Calculated properties

HfV (Pm-3m), UUDD spin arrangement | DFT-PBEsol | density of states within about 0.4 eV of the Fermi energy: 1.307 states/eV per atom | highest spin moment of any atom: 1.590 μB | energy relative to the ferromagnetically initialized solution: -80.18 meV per V atom
ScRhCoSi2 (C2) | DFT-r2SCAN | density of states within about 0.4 eV of the Fermi energy: 0.463 states/eV per atom